DFT results

| formula | case | functional | remark | reaction energy for uptake of the ligand [eV] |
|---|---|---|---|---|
| bare (-111) surface of monoclinic ZrO2 | reaction Zr(SCH3)3* + CH3SH(g) → Zr(SCH3)4* + H* (on O) at a top Zr atom (originally bonded to 6 O), 1.33 nm² surface cell | rev-vdW-DF2//r2SCAN+rVV10 | not checked against measurements; a state may be metastable | -0.85 |